fcc Cu symmetric tilt Σ5 (310)/[001] GB with Sc solute, one solute per 0.81 nm² of boundary area
functional: DFT (r2SCAN)
remark: this method missed its lab check
segregation energy at the most stable site, relative to a substitutional site in bulk Cu (negative = favorable segregation): -1.44 eV

S at the Ta-terminated Cu(111)/B1-TaN(111) coincidence interface, one solute per 0.72 nm² of interface, lattice-matched at 13:9 surface cells with a 13.9° twist, mismatch strain of -2.3% and -2.3% taken up by TaN
functional: DFT (r2SCAN)
remark: not checked against measurements; an idealized interface, with no sites tried inside the TaN; the partner has distorted
segregation energy at the most stable site, relative to a substitutional site in bulk Cu (negative = favorable segregation): -1.08 eV

Zn at the coincidence interface of Cu(111) with two sheets of graphene, one solute atom per 0.66 nm², matched at 12:13 surface cells, rotated by 16.1°, graphene strained by -1.5% and -1.5%
functional: RPBE+D4
remark: not checked against measurements; an idealized interface, with no sites tried inside the graphene
segregation energy at the most stable site, relative to a substitutional site in bulk Cu (negative = favorable segregation): -0.29 eV

Cl at the coincidence interface of Cu(111) with Ti(0001), one solute atom per 0.66 nm², matched at 4:3 surface cells, rotated by 30°, Ti strained by -0.6% and -0.6%
functional: DFT (PBEsol)
remark: not checked against measurements; an idealized interface, with no sites tried inside the Ti; a lower, rearranged form isn't counted
segregation energy at the most stable site, relative to a substitutional site in bulk Cu (negative = favorable segregation): -1.33 eV

Au at the coincidence interface of Cu(111) with N-terminated TiN(111), substituting for Cu 0.8 Å from the interface plane, one solute atom per 0.66 nm², matched at 4:3 surface cells, rotated by 30°, TiN strained by -2.4% and -2.4%
functional: DFT (r2SCAN)
remark: not checked against measurements; an idealized interface, with no sites tried inside the TiN
energy of the segregated solute minus that of the solute on a substitutional site in bulk Cu: 0.78 eV

Pd at the Cu(111)/Ta2N(0001) coincidence interface (trigonal Ta2N, Ta-terminated), on the most strongly compressed Cu site, 0.72 nm²/solute, 13:9 matched surface cells, rotated 13.9°, Ta2N strained by -1.2%/-1.2%
functional: DFT (r2SCAN)
remark: not checked against measurements; an idealized interface, with no sites tried inside the Ta2N
energy of the segregated solute minus that of the solute on a substitutional site in bulk Cu: 0.29 eV

manganese at the coincidence-lattice interface between Cu(111) and the Al-terminated (0001) face of wurtzite-structure AlN, on the most strongly compressed Cu site, 0.72 nm²/solute, 13:9 matched surface cells, rotated 13.9°, AlN strained by -2.2%/-2.2%
functional: DFT (r2SCAN)
remark: not checked against measurements; an idealized interface, with no sites tried inside the AlN
energy of the segregated solute minus that of the solute on a substitutional site in bulk Cu: 0.09 eV

Al impurity at the coincidence interface of (111)-oriented Cu and (110)-oriented Mo, areal solute density 1/1.11 nm⁻², commensurate 10:8 surface cells, θ = 5.3°, ε(Mo) = 0.3%, -1.7%
functional: DFT (PBEsol)
remark: not checked against measurements; an idealized interface, with no sites tried inside the Mo
segregation energy at the most stable site, relative to a substitutional site in bulk Cu (negative = favorable segregation): -0.17 eV

Al at the coincidence interface of Cu(111) with bcc Ta(110), substituted for Cu at a distance of 3.2 Å from the interface, solute areal density 1/(0.78 nm²), lattice-matched with 14:10 surface cells at a relative rotation of 10.2°, Ta lattice strained 3.1% and -2.7%
functional: DFT (r2SCAN)
remark: not checked against measurements; an idealized interface, with no sites tried inside the Ta
energy of the segregated solute minus that of the solute on a substitutional site in bulk Cu: -0.07 eV

cobalt at the coincidence-lattice interface of copper (111) with the (0001) face of β-phase Si3N4, most stable interstitial configuration, interfacial area of 0.50 nm² per solute, 9:1 surface-cell matching, rotated 0°, strains of -0.3% and -0.3% applied to Si3N4
functional: DFT (r2SCAN)
remark: not checked against measurements; an idealized interface, with no sites tried inside the Si3N4
energy of the segregated solute minus that of the solute on a substitutional site in bulk Cu: 0.44 eV

S at the Cu(111)/α-quartz SiO2(0001) coincidence interface with O-terminated SiO2, one solute per 0.66 nm² of interface, lattice-matched at 4:1 surface cells with a 0° twist, mismatch strain of 2.8% and 2.8% taken up by SiO2
functional: DFT (r2SCAN)
remark: not checked against measurements; an idealized interface, with no sites tried inside the SiO2
segregation energy at the most stable site, relative to a substitutional site in bulk Cu (negative = favorable segregation): -1.21 eV

Cr at the coincidence interface of Cu(111) with O-terminated α-Al2O3(0001), one solute atom per 0.72 nm², matched at 13:4 surface cells, rotated by 13.9°, Al2O3 strained by -4.2% and -4.2%
functional: DFT (r2SCAN)
remark: not checked against measurements; an idealized interface, with no sites tried inside the Al2O3; a lower, rearranged form isn't counted; the host has moments that may be an artifact
segregation energy at the most stable site, relative to a substitutional site in bulk Cu (negative = favorable segregation): -3.57 eV